Simulation summary

CH<sub>3</sub>NCH on the (110) surface of molybdenum by optB88-vdW//rev-vdW-DF2 (remark: the same calculation in rev-vdW-DF2 missed its lab check) => ΔE<sub>f</sub> (vs. CH<sub>4</sub>(g), NH<sub>3</sub>(g), H<sub>2</sub>(g)) 0.52 eV